| Crystal | Space group | System | expt. | Method | Remark | Surface energy [J m⁻²] |
|---|---|---|---|---|---|---|
| ScCr6Ge6 | P6/mmm, no. 191 | (10-11) face, 7.6 Å thick film | - | r2SCAN+rVV10 | doubtful: the cells may be in different spin or electronic states, so their differences needn't come from the stated change | 1.62 |
| Ca3Mg4 | I4/mmm | (101) surface, 11.1 Å film | - | PBEsol | - | 0.73 |
| ScHfIrCo | F-43m | (110) surface, 6.7 Å film | - | PET-OMat-S (machine-learned potential) | - | 1.67 |
| V3Cr | Immm | (010) surface, 6.2 Å film | - | PBEsol | - | 2.97 |
| Mg3PdAu | Cmcm, no. 63 | (010) face, 7.9 Å thick film | - | PET-OMat-S (machine-learned potential) | - | 0.63 |
| La4AsTe3 | R-3m, no. 166 | (10-10) face, 3.8 Å thick film | - | HSE06 | doubtful: it includes the strain energy of another functional's geometry | 0.85 |
| ScNbO4 | C2/c | (010) surface, 10.5 Å film | - | r2SCAN+D3(BJ) | doubtful: the cells may differ in a second way, such as a distortion that only some of them made, so their differences needn't come from the stated change | 1.30 |
| ordered Ga0.5Al1.5NP | P3m1, no. 156 | (11-20) face, 8.7 Å thick film | - | PET-OMAD-S (machine-learned potential) | - | 0.53 |
| Pt6Ni5Si | Cmmm | (010) surface, 17.3 Å film | - | LDA | doubtful: it includes the strain energy of another functional's geometry | 2.81 |
| rock-salt AgCl | - | (001) face, 10.9 Å thick film | - | r2SCAN | - | 0.22 |
| Fe4CoGa | P4/mmm | (101) surface, 10.8 Å film | - | HSE12s | doubtful: it includes the strain energy of another functional's geometry | 1.59 |
| face-centered cubic Pd | - | (111) face, 17.9 Å thick film | Pd (fcc, Fm-3m): mean surface energy = 2.1 J/m² | LDA | doubtful: it includes the strain energy of another functional's geometry | 1.87 |
| CoWP2 | P6_3/mmc, no. 194 | (11-20) face, 8.2 Å thick film | - | PET-OMat-S (machine-learned potential) | - | 1.98 |
| CuSbS2 | C2/c | (110) surface, 14.7 Å film | - | r2SCAN | doubtful: it includes the strain energy of another functional's geometry | -0.07 |
| NbW2Si6 | I4/mmm | (110) surface, 9.1 Å film | - | PBEsol | - | 2.45 |
| Ag7Cu | Cmmm, no. 65 | (100) face, 19.4 Å thick film | - | r2SCAN | - | 1.12 |